DFT results

## ZnSiO3 (Cm, monoclinic)
GW (G0W0 from PBE) results
theoretical smallest direct gap: 3.118 eV

## Pb3ZrTi2O9 (P4mm, tetragonal)
PBE results
theoretical smallest direct gap: 2.893 eV

## HfZrS3Se (P3m1, trigonal), +2.4% biaxial strain parallel to (0001)
GW (G0W0 from PBE) results
theoretical smallest direct gap: 2.087 eV

## Mg2ZnO3 (P-6m2, hexagonal)
r2SCAN results
theoretical smallest direct gap: 2.980 eV

## Ga3AlN2P2 (Cmm2, orthorhombic), +3.6% biaxial strain parallel to (001)
r2SCAN results
theoretical smallest direct gap: 0.240 eV

## GaAlN2 (P3m1, trigonal), at a pressure of 12 GPa
HSE06@PBE results
theoretical smallest direct gap: 4.701 eV

## Zn2SSe (P3m1, trigonal)
HSE06@PBE results
theoretical smallest direct gap: 2.483 eV

## Ba2ZrPbO6 (I4/m, tetragonal)
MS2 results
theoretical smallest direct gap: 2.422 eV

## GeSi2O6 (C2, monoclinic), -1% biaxial strain parallel to (001)
LDA results
theoretical smallest direct gap: 4.902 eV

## Ge2HfTiO6 (Amm2, orthorhombic)
HSE06 results
theoretical smallest direct gap: 3.650 eV

## cubic Na2S, +0.8% biaxial strain parallel to (001)
GW (G0W0 from PBE) results
theoretical smallest direct gap: 4.104 eV

## InAlN2 (P3m1, trigonal)
LDA results
theoretical smallest direct gap: 0.742 eV
lab value: Al0.5In0.5N (alloy, wurtzite, P63mc): optical gap = 2.56 eV (film, sputtered on sapphire, degenerate n-type 10^20-10^21 cm-3, Burstein-Moss shifted)